Calculated properties

RuCo5Cu2 (P-6m2)
functional: MACE-MPA-0 (machine-learned potential)
bulk modulus: 194 GPa

Ca3HfTiO7 (I4mm), at 4 GPa
functional: DD-PBE0
theoretical band-gap energy: 3.6 eV

CaLaGdCu6 (P-6m2)
functional: HSE06
theoretical band-gap energy: 0.0 eV

Hf2IrPdSi2 (Pmn21)
functional: PET-OMat-S (machine-learned potential)
ΔE vs. P21/c order: 6.087 meV atom⁻¹